formula	system	theory	remark	length of the new Si-F bond in the product [Å]	length of the new O-H bond in the product (shorter of two) [Å]	length of the new O-H bond in the product (longer of two) [Å]
amorphous SiO2 with 1.4 free OH per nm²	etch step (*O)3SiF + HF(g) → (*O)2SiF2 + *OH (HF breaking the Si-O back bond, with a neighbouring group of the surface as the proton's relay), at the Si that starts bonded to F at 1.58, O at 1.62, O at 1.64 and O at 1.66 Å, whose 1.62 Å bond breaks, 1.45 nm² cell	r2SCAN+rVV10	one patch of a glass that a learned potential made; one site of one small amorphous model; the surface is metastable, as it has a lower form	1.58	0.96	0.96